Calculated properties

## hexagonal Ru5Ir3B4 (P-6m2)
DFT (r2SCAN) results
atomic volume: 11.4 A^3/atom

## Rb2CuRhCl6 (P-3m1)
r²SCAN+rVV10 results
atomic volume: 24.1 A^3/atom

## cubic ThPd3 (Pm-3m)
DFT (r2SCAN) results
atomic volume: 18.5 A^3/atom

## trigonal TlHf2AsTe2 (P-3m1)
BEEF-vdW results
atomic volume: 28.2 A^3/atom